Simulation summary

crystal; symmetry; system; method; remark; result
GaAs (gallium arsenide); -; Te-C pair (TeAs–CAs), charge 0, Cs symmetry, local vibrational mode: the 3rd highest of 3, mainly a stretch of Ga-C; DFT (r2SCAN); -; "wave number within the harmonic approximation 555 cm^-1; harmonic wavenumber for a supercell of 64 lattice sites with single-k-point sampling 553 cm^-1; harmonic wavenumber ν̃ with the defect's carbon-12 atom replaced by carbon-13 534 cm^-1"
hydroxylated α-Al₂O₃(0001) surface with 15.3 bridging OH groups per nm²; -; band of the symmetric C-H stretch of CH3 bonded to O (2 modes per cell) at the reacting site after the step O-H* + SiPh(OMe)3 → O-SiPh(OMe)2* + MeOH, 1.4 nm² supercell; DFT-PBEsol; "such values missed their lab check in r2SCAN+rVV10; the product may have lower forms"; harmonic vibrational frequency (intensity-weighted average) 2924 cm^-1
o-hafnium oxide; Pca2₁; H-Zr pair (Hᵢ–Zr_Hf), charge -1, C1 symmetry, local vibrational mode: the highest of 3; PBEsol at r2SCAN's lattice; -; wave number within the harmonic approximation 1504 cm^-1
low-cristobalite SiO₂(101) (single-silanol coverage: 4.9 nm⁻²); -; "band of the antisymmetric C-H stretch of CH2 bonded to C and O (the higher in wavenumber of 2 such; one mode per cell) at the reacting site after the step O-HfCl3* + glycol → O-HfCl2(OCH2CH2OH)* + HCl (earlier: HfCl4 binds at O-H and loses Cl as HCl), 1.6 nm² supercell"; DFT-PBEsol; "such values missed their lab check in r2SCAN+rVV10; another conformer than in r2SCAN+rVV10; the product may have lower forms"; wave number (harmonic) 3020 cm^-1
Si (silicon); -; Fe-B pair (Feᵢ–B_Si), charge +1, Cs but nearly C3v symmetry, local vibrational mode: the 2nd highest of 2; DFT (r2SCAN); -; "wave number within the harmonic approximation 545 cm^-1; harmonic wavenumber for a supercell of 64 lattice sites with single-k-point sampling 538 cm^-1; harmonic vibrational frequency with the defect's ¹¹B replaced by ¹⁰B 564 cm^-1; harmonic frequency with one ²⁸Si atom 2.12 Å from the defect's B replaced by ³⁰Si 543 cm^-1"
(0001)-oriented β-Si₃N₄ with 6.0 NH₂ and 6.0 NH surface species per nm²; -; "band of the Si-N stretch of NH2 bonded to Si (mixed with the motion of the slab's own bonds; rock of NH2 bonded to Si; 5 modes per cell) at the reacting site after the step N-H* + HfI4 → N-HfI3* + HI, 1.5 nm² supercell"; rev-vdW-DF2; "such values missed their lab check in r2SCAN+rVV10; the product may have lower forms"; harmonic vibrational frequency (intensity-weighted average) 834 cm^-1
adsorbate-free Ge(100) with tilted dimers in a p(2×2) arrangement; -; "gain peak (mostly the C-H stretch of CH3 bonded to N; the higher in wavenumber of 2 such) in the infrared difference spectrum (after less before, reacting groups only, field normal to the surface, 20 cm-1 line width) of the step Hf(NMe2)4 → Hf(NMe2)3* + NMe2*, 1.3 nm² supercell"; r2SCAN+rVV10; the product may have lower forms; wave number (harmonic) 2910 cm^-1
Ir(111) (clean); -; band of the antisymmetric C-H stretch of CH3 bonded to C (one mode per cell) at the reacting site after the step Pt(MeCp)Me3 → Pt(MeCp)Me2* + Me*, 1.0 nm² supercell; DFT-PBEsol; "such values missed their lab check in r2SCAN+rVV10; other bonds also changed, which the equation doesn't show; the product may have lower forms"; wave number (harmonic) 3054 cm^-1
zinc blende Si₀.₅Ge₀.₅; -; vacancy-C pair (VSi–CSi), an ordered alloy, charge +1, Cs symmetry, local vibrational mode: the 3rd highest of 3; DFT (r2SCAN); "the cell may be too small; may depend on the cell's size and k-points"; "wave number within the harmonic approximation 485 cm^-1; harmonic wavenumber ν̃ with the defect's carbon-12 atom replaced by carbon-13 468 cm^-1"
a-InGaZnO₄ surface at a coverage of 6.9 OH/nm²; -; band of the antisymmetric deformation of CH3 bonded to Al (2 modes per cell) at the reacting site after the step O-H* + O-AlMe2* → (O)2AlMe* + CH4 (earlier: AlMe3 monomer binds at O-H and loses Me as CH4), 1.2 nm² supercell; r2SCAN+rVV10; "such values missed their lab check in r2SCAN+rVV10; one small patch, and a learned potential made the glass; noisy force constants; the product may have lower forms"; "harmonic vibrational frequency (intensity-weighted average) 1436 cm^-1; ω_harm (D in place of H) 1037 cm^-1"
GaN (gallium nitride); -; Be-In pair (Beᵢ–In_Ga), charge +2, Cs symmetry, local vibrational mode: the 5th highest of 5, in a phonon gap; DFT (r2SCAN); its lab check passed, but had no case like this; wave number within the harmonic approximation 464 cm^-1